Simulation summary

When the reaction Ru(tmm)(CO)3 → Ru(tmm)(CO)2* + CO* (Ru(tmm)(CO)3 = tricarbonyl(trimethylenemethane)ruthenium) at a full inhibitor layer of pivalic acid (bound by tBuCOOH → C5H9O2* + ½ H2; 3.4 per nm²), less one molecule per cell, on bare Cu(111) (1.48 nm² cell, gas at 10 Pa) is calculated with transition-state theory on r²SCAN+rVV10 (remark: not checked against measurements; an unconfirmed saddle; the inhibitors move aside, over an unknown barrier; the product can fall back, so it assumes a further step that takes 1 s; with estimated vibrations), the log10 of the site-normalised net rate (s⁻¹) at 150 °C, parallel reactions not considered is 1.5. When the reaction WF6 → WF5* + F* at a full inhibitor layer of bis(dimethylamino)dimethylsilane (bound by SiMe2(NMe2)2 → SiC4H12N* + C2H6N*; 1.3 per nm²) on bare W(110) slab (1.48 nm² surface unit cell, gas-phase pressure of 10 Pa) is calculated with transition-state theory on r²SCAN+rVV10 (remark: not checked against measurements; from a constrained structure, not a true saddle; other bonds change too; the inhibitors move aside, over an unknown barrier; the top may be a constrained point on the way into the layer; with estimated vibrations), the log10 of the site-normalised net rate (s⁻¹) at 250 °C, parallel reactions not considered is -3.7, the log10 of the site-normalised net rate (s⁻¹) at 400 °C, parallel reactions not considered is -2.8 and the log10 of the site-normalised net rate (s⁻¹) at 550 °C, parallel reactions not considered is -2.1. We ran transition-state theory on optB88-vdW//r²SCAN+rVV10 on the reaction [C4H11O3Si]H* + Hf(NMe2)4 → [C4H11O3Si]Hf(NMe2)3* + HNMe2 (Hf(NMe2)4 = tetrakis(dimethylamido)hafnium) at a full inhibitor layer of butyltrihydroxysilane (bound by Si(nBu)(OH)3 → SiC4H11O3* + ½ H2; 5.1 per nm²) on bare Ru(0001) slab (1.57 nm² surface unit cell, gas-phase pressure of 10 Pa) (remark: not checked against measurements; a product has no bond to the surface, and might desorb; an unconfirmed saddle; the separated products may be too high; with estimated vibrations) and found that its log10 of the site-normalised net rate (s⁻¹) at 150 °C, parallel reactions not considered is -14.6, its log10 of the site-normalised net rate (s⁻¹) at 250 °C, parallel reactions not considered is -13.1 and its log10 of the site-normalised net rate (s⁻¹) at 350 °C, parallel reactions not considered is -12.0. When the reaction SiC5H14N* → SiC4H12N* + CH* + H* at a full inhibitor layer of (dimethylamino)trimethylsilane (bound by SiMe3(NMe2) → SiC5H14N* + ½ H2; 1.9 per nm²) on bare Ir(111) slab (1.59 nm² supercell) is calculated with transition-state theory on rev-vdW-DF2//r²SCAN+rVV10 (remark: r2SCAN+rVV10 missed its lab check on layers' densities and losses; faster ways of decomposing weren't searched; other bonds change too; the product can fall back, so it assumes a further step that takes 1 s; the products may lie far above their lowest places; with estimated vibrations), the log10 of the site-normalised net rate (s⁻¹) at 150 °C, parallel reactions not considered is 8.0, the log10 of the site-normalised net rate (s⁻¹) at 250 °C, parallel reactions not considered is 8.9, the log10 of the site-normalised net rate (s⁻¹) at 350 °C, parallel reactions not considered is 8.4 and the log10 of the site-normalised net rate (s⁻¹) at 450 °C, parallel reactions not considered is 7.2.